First-principles data

| Formula | Symmetry | System | Functional | Average κL (r2SCAN, 300 K) [W/(m K)] | Lattice contribution to the thermal conductivity along the least conducting axis at 300 K, calculated by solving the BTE with the r²SCAN functional [W/(m K)] | Ratio of κL in the most conductive direction to that in the least conductive at 300 K (Boltzmann transport, r²SCAN) | Mean relative phonon linewidth at 300 K (BTE, r2SCAN) [%] | Wave-like tunneling fraction of the lattice thermal conductivity at 300 K from the Boltzmann transport equation with r2SCAN [%] |
|---|---|---|---|---|---|---|---|---|
| orthorhombic Be₂MgO₃ | Cmc2₁ | temperature: 300 | Boltzmann equation in r²SCAN | 33.3 | 27.75 | 1.42 | 0.73 | 1.37 |